DFT results

At the HSE level, InAlB2PAs3 [Cm, #8] (remark: doubtful: the cell and its end members may not have kept one structure) shows an enthalpy of mixing ΔH_mix from the Cm end members In2B2PAs3 and Al2B2PAs3 of -4.683 meV atom⁻¹.